Calculated properties

L12 Pt3In (Pm-3m), (111) surface, 9.2 Å film | GGA-PBEsol | surface formation energy: 1.5 J/m2
(100)-oriented CdHg₄SSe₄ surface (I-4m2), 4.3 Å thick film | vdW-DF2 (remark: doubtful: it includes the strain energy of another functional's geometry) | surface formation energy: 0.2 J/m2
(110)-oriented HfZrTi₂N₄ surface (P4mm), 4.4 Å thick film | MS-B86bl (remark: doubtful: it includes the strain energy of another functional's geometry) | surface formation energy: 1.3 J/m2
(010)-oriented Tl₄InI₅ surface (Immm), 6.9 Å thick film | r2SCAN+rVV10 | surface formation energy: 0.1 J/m2
(010)-oriented yttrium niobate surface (P2/c), 10.8 Å thick film | DFT-LDA (remark: doubtful: it includes the strain energy of another functional's geometry) | surface formation energy: 1.8 J/m2
(111)-oriented platinum surface, 9.0 Å thick film | TM | surface formation energy: 2.1 J/m2 [experimental value: Pt (Fm-3m): mean surface energy = 2.28 J/m² (polycrystal)]
(010)-oriented arsenopyrite-type FeAsSe surface, 14.5 Å thick film | WC (remark: doubtful: it includes the strain energy of another functional's geometry) | surface formation energy: 1.3 J/m2
ScV2Ga4 (I4/mmm), (101) surface, 16.0 Å film | PET-OMAD-S (machine-learned potential) | surface formation energy: 1.6 J/m2